Simulation summary

KInThCl6 [P-62c, #190] | r2SCAN+rVV10 | formation energy per atom: -2.2 eV per atom
Zr2CCl2 [P-3m1, #164] | r2SCAN | formation energy per atom: -1.7 eV per atom
Ta6Si2O9N2 [P-3m1, #164] | PBEsol | formation energy per atom: -2.2 eV per atom
Ca2Se7O16 [P1] | r2SCAN | formation energy per atom: -1.2 eV per atom